{"compound": "AuInSn3 intermetallic", "space_group": "Cc, no. 9", "system": "+0.5% biaxial strain in the (100) plane", "method": "DFT (r2SCAN)", "DOS within ~0.2 eV of E_F [states/eV per atom]": 0.412}
{"compound": "Co2NiCu2", "space_group": "R3m", "method": "DFT-LDA", "DOS within ~0.2 eV of E_F [states/eV per atom]": 0.763, "near-E_F spin polarization [%]": -54.34, "largest local spin magnetic moment μ_spin [μ_B]": 1.650}
{"compound": "copper bismuth telluride (CuBiTe2)", "space_group": "R3m, no. 160", "system": "at 4 GPa", "method": "DFT (r2SCAN)", "DOS within ~0.2 eV of E_F [states/eV per atom]": 0.503, "mean carrier speed at the Fermi energy [10⁵ m/s]": 6.787}
{"compound": "Zr4CN3", "space_group": "Pmmm, no. 47", "method": "DFT-LDA", "DOS within ~0.2 eV of E_F [states/eV per atom]": 0.314}